DFT results

| formula | system | functional | remark | result |
|---|---|---|---|---|
| amorphous HfO2 with 6.7×10¹⁴ OH/cm² | (cyclopentadienyl)tris(dimethylamido)hafnium adsorbed on a full inhibitor layer of trimethoxy(phenyl)silane (bound by SiPh(OMe)3 + H* → SiC8H11O2* + CH4O; 2.5 per nm²), slab cell with a surface area of 1.19 nm² | r2SCAN+rVV10 | one patch of a glass that a learned potential made | shortest distance from the molecule's H to an inhibitor's O 2.28 Å; height of the precursor's Hf above the undisturbed layer's top heavy atom 1.8 Å; net Bader charge of the adsorbed molecule 0.01 e |
| clean Ru(0001) surface | tricarbonyl(trimethylenemethane)ruthenium adsorbed on a full inhibitor layer of phenol (bound by phenol → C6H5O* + ½ H2; 2.5 per nm²), slab cell with a surface area of 1.57 nm² | r2SCAN+rVV10 | - | shortest distance from the molecule's H to an inhibitor's O 2.30 Å; height of the precursor's Ru above the undisturbed layer's top heavy atom 3.8 Å; net Bader charge of the adsorbed molecule -0.01 e |
| amorphous MoO3 with 4.1 OH per nm² (a model of molybdenum's native oxide) | bis(ethylcyclopentadienyl)ruthenium adsorbed on a full inhibitor layer of acetic acid (bound by AcOH + OH* → C2H3O2* + H2O; 4.1 per nm²), 1.46 nm² cell | r2SCAN+rVV10 | a structure isn't fully relaxed; its electronic state is in doubt; one patch of a glass that a learned potential made; the reference layer relaxed to a lower form | shortest distance from the molecule's H to an inhibitor's O 2.56 Å; height of the precursor's Ru above the undisturbed layer's top heavy atom 1.6 Å; net Bader charge of the adsorbed molecule 0.11 e |